First-principles data

[DFT (LDA)] Nb₂Mo₈CuPtAl₄ (Cm) (remark: doubtful: it includes the strain energy of another functional's geometry): NbMo₄CuAl₂–NbMo₄PtAl₂ mixing energy (Pm endmembers as reference) = -10.37 meV/atom